With PBEsol on rescaled r²SCAN geometries, we obtain for the Cu_Al–F_Al pair (with F off-center) in Al (space group Fm-3m, No. 225) (108-site supercell, 4.51 Å apart, on lattice sites 4.88 Å apart, sharing 1 host neighbour, F beside 3 Al) (remark: the same calculation in r2SCAN missed its lab check on indium's pairs in Cu and Ag; may include binding to the vacancy beside F; may not be converged with the k-mesh) a pair binding energy (positive when binding is favorable) of 0.034 eV.
With r²SCAN, we obtain for the Al–C complex, with Al substituting for Si and C sitting off-center in the Ni vacancy, in Ni1 Si1 (space group Pnma, No. 62) (MnP type structure, 96-site supercell, 4.13 Å apart, on lattice sites 3.48 Å apart, sharing 1 host neighbour, C beside 4 Si and 1 Ni) (remark: not checked against measurements; may include binding to the vacancy beside C; the interaction reaches far, so further shells and periodic images may matter) a pair binding energy (positive when binding is favorable) of 0.094 eV.
With rev-vdW-DF2 on r²SCAN+rVV10 geometries, we obtain for V adatom on a free-standing GaSe monolayer containing a single top-layer Se vacancy (remark: the same calculation in r2SCAN+rVV10 missed its lab check) an E<sub>ads</sub> at the most favorable site, referenced to the isolated atom, positive for binding of 4.71 eV, a transition-state energy for penetration relative to the free atom of -2.16 eV, a lowest-energy-site energy with respect to an adatom on the pristine monolayer of -3.35 eV and an energy relative to an adatom on the pristine sheet at the transition state for passing through of -0.80 eV.
With HSE06+rVV10 on r²SCAN+rVV10 geometries, we obtain for single Ga atom on suspended single-layer InSe with one V_Se in the top face (remark: the same calculation in r2SCAN+rVV10 missed its lab check; a lower state that displaces an atom of the sheet isn't counted) an E<sub>ads</sub> at the most favorable site, referenced to the isolated atom, positive for binding of 2.27 eV and a lowest-energy-site energy with respect to an adatom on the pristine monolayer of -1.20 eV.
With r²SCAN, we obtain for the Mn_Mo + N_i defect complex in Mo (space group Im-3m, No. 229) (108-site supercell, 1.85 Å apart, sharing 4 host neighbours, N beside 5 Mo) (remark: not checked against measurements; the functionals find different magnetic states; this functional magnetizes the host in some of these cells, perhaps spuriously; the interaction reaches far, so further shells and periodic images may matter) a pair binding energy (positive when binding is favorable) of 0.776 eV.
With RPBE on rescaled r²SCAN geometries, we obtain for the N-N pair (interstitial N) in Rh (space group Fm-3m) (108-site supercell, 4.66 Å apart, sharing no host neighbours, each N beside 6 Rh) (remark: not checked against measurements) a pair binding energy (positive when binding is favorable) of -0.012 eV.
With RPBE on r²SCAN+rVV10 geometries, we obtain for Y (single atom) / free-standing pristine 1L InSe (remark: the same calculation in r2SCAN+rVV10 missed its lab check; a lower state that displaces an atom of the sheet isn't counted) an E<sub>ads</sub> at the most favorable site, referenced to the isolated atom, positive for binding of 3.03 eV.
Calculations on the Cu_Ni–O_Ni pair (with O off-center) in Al1 Ni1 (space group Pm-3m, No. 221) (CsCl type structure, 108-site supercell, 4.39 Å apart, on lattice sites 4.96 Å apart, sharing 1 host neighbour, O beside 4 Al and 1 Ni) with r²SCAN (remark: not checked against measurements; may include binding to the vacancy beside O) yield a pair binding energy (positive when binding is favorable) of 0.008 eV.